According to hybrid DFT (HSE06), an O vacancy near the interface of SiO2 on 4H-SiC(1-100) (1.2 Å into the amorphous SiO2 from interface 2, at a site bonded to 2 Si) (remark: one site in one model; shallow levels aren't counted; the defect moves or rebonds away from this site) has a thermodynamically stable charge state with E_F at the 4H-SiC valence band maximum of 2 e and a stable charge q for a Fermi energy at the 4H-SiC conduction-band edge of -2 e.